## BO₂N, 2D slab, uniaxial ΔL/L_0 = -1% along the in-plane direction orthogonal to a shortest lattice vector
SevenNet-0 (machine-learned potential) results
remark: without LO-TO splitting
highest zone-center phonon frequency: 1049 cm-1

## ZrHfIn₄Si₂O₁₄ (Cm)
GGA-PBEsol results
remark: doubtful: it includes the strain energy of another functional's geometry
formation energy: -2.44 eV/atom

## BAlAsSb (R3m)
HSE06@PBE results
theoretical smallest direct gap: 1.885 eV

## WSe₃ (P6/mmm), pressure: 8 GPa
GGA-PBE results
density of states within about 0.4 eV of the Fermi level: 0.729 states/eV per atom

## HfSe2 (P21/c)
PET-MAD-S 1.6 (machine-learned potential) results
volume: 23.6 Å³/atom

## Mo₅W₃N₈ (P3̄m1), ε_biax = -3% in the (0001) plane, all other strains zero
r2SCAN meta-GGA results
density of states within about 0.4 eV of the Fermi level: 0.331 states/eV per atom
mean in-plane stress, positive in tension: -31.17 GPa

## anti-CdI2-type W₂C
PW91 results
remark: doubtful: it includes the strain energy of another functional's geometry
formation energy: 0.01 eV/atom
observed: formation enthalpy -26.4 kJ/mol (298 K)

## Ge₂Si (I4̄m2), ε_biax = +2% in the (110) plane, all other strains zero
GLLB-SC results
hole mass (harmonic mean over directions): 0.101 m_e

## Al₂NP (R3m), (0001)-plane biaxial strain: -1.5%
revPBE results
energy relative to the unstrained cell: 4.910 meV/atom
mean in-plane stress, positive in tension: -3.266 GPa

## α-AlLiO₂ (R3̄m)
GW (G0W0@PBE) results
theoretical band gap: 9.28 eV

## Al5P4As (R3m)
GFN1-xTB (tight binding) results
volume: 21.5 Å³/atom

## GeSiN₂O (P2₁), (001)-plane biaxial strain: +2.4%
GGA-PBE results
mean electron effective mass: 0.41 m_e

## MoWO₆ (Cmm2), initial structure: Cmm2, variant 2
GGA-PBE results
remark: doubtful: a label or description may not fit the structure that was computed
formation energy: -2.05 eV/atom

## NbTiSe₂Te₂ (Pm)
GGA-PBE results
density of states within about 0.2 eV of the Fermi level: 0.566 states/eV per atom

## AlScYN₃ (Imm2)
GGA-PBEsol results
remark: without LO-TO splitting
highest zone-center phonon frequency: 604 cm-1

## MoWTa₄C₆ (P3m1)
GGA-PBE results
density: 13.61 g/cm³
mean distance to the nearest neighbour: 2.214 Å
lattice constant a: 3.140 Å
lattice constant c: 15.37 Å
mean distance from the Mo site to its 6 nearest neighbours: 2.210 Å